Calculated properties

RbNaSn2Sb2 in P3m1 (temperature: 600, bands: hse06, carriers: electrons, doping: 19) was studied in AMSET without the carriers' screening of phonons (r2SCAN's bands fitted to HSE06's, with spin-orbit coupling), where its electron mobility at 600 K (AMSET) equals 107 cm²/Vs, its μe (AMSET, 600 K, second-best axis) equals 132 cm²/Vs, its POP share of the total electron scattering rate at 600 K (pure crystal) equals 88 %, its polar optical phonon scattering rate of electrons in the pure crystal at 600 K equals 54.9 per ps, its AMSET-calculated mobility at 600 K for an electron concentration of 10¹⁹ cm⁻³ equals 91 cm²/Vs and its electrical conductivity σ calculated with AMSET for 10¹⁹ cm⁻³ electron doping at 600 K equals 147 S/cm.